Computed values

| Formula | Space group | Case | Method | Remark | Result |
|---|---|---|---|---|---|
| Ni0.5Rh0.5Al | Pm-3m | random alloy | r2SCAN | - | ΔHf -0.9 eV/atom |
| TiAsTe4 | C2/m | - | r²SCAN+rVV10 | - | bulk interlayer spacing 6.22 Å; shortest interatomic distance between layers 3.63 Å |
| gallium(III) arsenide | - | diffusion of interstitial H, singly negative | r2SCAN | - | 3D migration barrier 0.97 eV |
| K2SnN6H12(10-11) slab | R-3 | H termination above NH2 | r2SCAN | - | mean tensile surface stress (τ11 + τ22)/2 0.1 N/m |
| AlZn2AgTe4 | I-42m | In_Zn defect, in the growth that favours it most | r²SCAN+rVV10 with HSE06 band edges | - | E_f(q = +1, EF = E_VBM) -0.55 eV; E_f(q = -1, EF = E_VBM) 2.74 eV |
| cubic K2PtBr6 | Fm-3m | (111) surface, ending in KBr3 over Pt, from the bulk band edges | r²SCAN+rVV10 | - | EA 5.2 eV |
| strontium yttrium oxide(0 0 1) slab | Cmcm | O termination above Y, from the bulk band edges | HSE06 | - | IP 6.2 eV |
| NbPt | Pmma | (101) surface, ending in Nb over Pt | r2SCAN | - | mean tensile surface stress (τ11 + τ22)/2 0.8 N/m |
| Cs2Al2O9P2(1 -1 0) slab | P-1 | O termination above Cs and P | r2SCAN | - | surface energy 0.5 J/m² |
| In5CoY(0 0 1) slab | P4/mmm | 2 In termination above Co | r2SCAN | - | E_vac − EF 4.0 eV |
| Ba2MgMoO6 | Fm-3m | Mo on Mg's site, in the growth that favours it most | r²SCAN with HSE06 band edges | further charges may be stable | E_f(q = +4, EF = E_VBM) -12.42 eV; E_f(q = +3, EF = E_VBM) -9.50 eV |
| Cd4Te2SeS | I-42m | F_Se defect | DD-RSH-CAM | further charges may be stable | (+1/-1) CTL above the VBM 1.67 eV; (+1/-1) CTL below the CBM 0.09 eV |
| BeAg2GeS4 | I-4 | N_S defect | DD-RSH-CAM | - | acceptor ionization energy (0/-1) 0.81 eV; (0/-1) CTL below the CBM 2.34 eV |
| Ba2MoO5 | Pna21 | neutral Ba vacancy, site 4a at 0.02 0.21 0.0, Ba-rich | r2SCAN | - | total magnetic moment change ΔM 0.0 μB |
| G-phase Al16Co7Ti6(1 1 1) slab | - | 3 Ti termination above 3 Al | r2SCAN | - | E_vac − EF 4.0 eV |
| C14H16N2O8Zn(1 2 0) slab | P-1 | HO termination above H | r²SCAN+rVV10 | - | surface energy 0.2 J/m² |
| Ba4GeSiS8(1 0 0) slab | Pmc21 | S termination above Ba2SiS2, from the bulk band edges | r²SCAN+rVV10 | - | EA 3.0 eV |
| stoiberite (V2Cu5O10) | - | (0 0 1) surface, Cu termination above 2 O, CuO and CuVO, from the bulk band edges | r2SCAN | - | EA 5.5 eV |
| BiSbS3 | Pnma | neutral Va_Bi defect, Bi-rich | r²SCAN+rVV10 | - | unrelaxed defect formation energy 4.62 eV; total magnetic moment change ΔM 1 μB |
| Sc4Ba3O9(01-12) slab | R-3m | BaO termination above O, from the bulk band edges | r2SCAN | - | IP 4.2 eV |
| Sn2Zn2AsP3 | C2 | Sb_Sn defect | r²SCAN with HSE06 band edges | - | number of unpaired electrons in the +1 charge state 0.00; number of unpaired electrons in the 0 charge state 1 |
| Sn0.619Mo0.381S2 | P-3m1 | random alloy | r²SCAN+rVV10 | - | mean nearest-neighbour Sn–S distance 2.57 Å; mean nearest-neighbour Mo–S distance 2.47 Å |
| Sr7ZrB6O18(31-42) slab | R-3 | 2 O termination above O | r2SCAN | - | outward displacement of the outermost O atoms relative to the slab centre -0.52 Å |
| 1T-TiTe2 | P-3m1 | dilute P solute | r²SCAN+rVV10 | it replaces Te | heat of solution ΔH_sol at the solubility limit 0.84 eV; ΔV on adding the solute -4.0 Å³ per solute atom |